Relaxed structures from a DFT study of Mo substituting for Co at the coincidence interface of Si-terminated CoSi2(111) with Ru(0001)

They can include metastable forms and reference structures, such as a clean host or a free molecule. Learned potentials proposed many of the starting structures, and made any amorphous part.

A slab (Co34MoRu52Si70), relaxed in r2SCAN with the first 34 atoms held:
157
Lattice="9.3964 3.255 0 -7.5171 6.51 0 0 0 34.78" pbc="T T F"
Ru 3.912 2.855 12.574
Ru 2.38 4.944 12.574
Ru 4.955 5.226 12.574
Ru -1.651 2.217 12.725
Ru 1.214 2.445 12.683
Ru 6.659 3.095 12.683
Ru -4.788 6.826 12.725
Ru 0.772 7.237 12.725
Ru 3.374 7.486 12.683
Ru -3.25 4.467 12.837
Ru -0.377 4.727 12.837
Ru -2.039 7.086 12.837
Ru 9.387 3.257 13.3
Si -0.111 2.362 14.631
Si -5.432 5.419 14.631
Si -1.889 5.427 14.641
Si -0.124 8.499 14.631
Si 3.792 1.951 14.658
Si 1.656 5.5 14.658
Si 5.798 5.575 14.658
Co 3.749 4.342 14.96
Co 1.771 1.116 15.12
Co 7.531 4.242 15.12
Co 1.944 7.668 15.12
Co -3.706 4.341 15.526
Co -0.04 4.396 15.526
Co -1.921 7.544 15.526
Si 1.897 3.27 16.08
Si 5.603 3.274 16.08
Si 9.387 3.257 16.092
Si 3.747 6.482 16.08
Si -1.857 3.215 16.226
Si -3.821 6.505 16.226
Si 0.011 6.56 16.226
Mo 9.382 3.26 4.87
Ru 1.416 0.984 6.436
Ru 7.814 3.998 6.434
Ru 2.016 8.038 6.436
Ru -3.058 2.944 6.512
Ru -0.313 3.194 6.5
Ru 2.431 3.413 6.494
Ru 5.214 3.662 6.493
Ru -4.61 5.177 6.502
Ru -1.886 5.421 6.531
Ru 0.849 5.658 6.513
Ru 3.604 5.947 6.495
Ru -3.458 7.679 6.511
Ru -0.744 7.912 6.5
Ru 1.106 2.494 8.525
Ru 3.903 2.738 8.514
Ru 6.67 2.974 8.527
Ru 9.386 3.254 8.545
Ru 2.284 5.007 8.516
Ru 5.061 5.273 8.515
Ru 3.472 7.555 8.527
Ru -1.587 2.27 8.554
Ru -3.185 4.535 8.565
Ru -0.469 4.748 8.566
Ru -4.768 6.741 8.554
Ru -2.011 6.994 8.564
Ru 0.692 7.264 8.552
Ru 2.431 3.396 10.538
Ru 5.226 3.673 10.539
Ru 3.589 5.957 10.538
Ru 1.272 0.899 10.646
Ru -3.045 2.961 10.633
Ru 7.968 3.919 10.648
Ru 0.826 5.661 10.632
Ru -3.447 7.663 10.633
Ru 2.004 8.208 10.647
Ru -0.297 3.166 10.694
Ru -4.644 5.18 10.694
Ru -1.889 5.428 10.727
Ru -0.726 7.938 10.695
Si 3.748 4.337 17.514
Si 1.847 1.092 17.562
Si 7.508 4.313 17.563
Si 1.889 7.605 17.563
Si -3.768 4.331 17.753
Si -0.009 4.338 17.753
Si -1.894 7.591 17.753
Co 1.915 3.236 18.367
Co 5.614 3.296 18.368
Co 3.713 6.47 18.369
Co 1.868 9.76 18.355
Co -1.886 3.201 18.472
Co -3.814 6.524 18.472
Co 0.03 6.532 18.472
Si 0.026 2.148 19.179
Si 3.765 2.184 19.208
Si -5.68 5.393 19.18
Si -1.89 5.418 19.209
Si 1.879 5.39 19.207
Si 5.599 5.422 19.208
Si -0.018 8.712 19.179
Si 1.874 3.241 20.707
Si 5.625 3.249 20.707
Si 3.743 6.493 20.707
Si 1.868 9.752 20.687
Si -1.889 3.24 20.759
Si -3.772 6.497 20.759
Si -0.01 6.499 20.759
Co -0.002 2.147 21.473
Co 3.748 2.161 21.503
Co -5.662 5.406 21.473
Co -1.891 5.411 21.495
Co 1.871 5.407 21.502
Co 5.621 5.409 21.503
Co -0.01 8.678 21.473
Si -3.778 4.325 22.25
Si -0.009 4.317 22.249
Si 1.868 1.065 22.255
Si 3.746 4.324 22.252
Si 7.507 4.327 22.256
Si -1.889 7.585 22.25
Si 1.863 7.579 22.256
Si 3.735 2.14 23.805
Si -0.001 2.153 23.769
Si -5.652 5.393 23.768
Si -1.891 5.405 23.791
Si 1.865 5.417 23.805
Si 5.639 5.398 23.807
Si -0.021 8.667 23.767
Co 3.747 4.317 24.548
Co 1.853 1.04 24.569
Co -3.777 4.321 24.551
Co -0.013 4.311 24.551
Co 7.534 4.316 24.572
Co -1.885 7.577 24.552
Co 1.855 7.596 24.57
Si -1.899 3.242 25.328
Si 1.877 3.227 25.32
Si 5.625 3.242 25.322
Si -3.757 6.488 25.327
Si -0.016 6.474 25.328
Si 3.739 6.48 25.321
Si 1.869 9.74 25.337
Si -3.761 4.308 26.844
Si -0.012 4.327 26.843
Si -1.903 7.564 26.844
Si 1.837 1.024 26.852
Si 3.747 4.314 26.851
Si 7.549 4.309 26.854
Si 1.85 7.617 26.856
Co -1.894 3.2 27.623
Co 1.883 3.162 27.613
Co 5.677 3.276 27.615
Co -3.797 6.501 27.622
Co 0.014 6.496 27.623
Co 3.681 6.502 27.613
Si 3.818 2.174 28.252
Si -0.009 2.269 28.274
Si -5.546 5.333 28.272
Si 1.857 5.323 28.25
Si -1.893 5.4 28.263
Si 5.564 5.447 28.253
Si -0.122 8.593 28.277
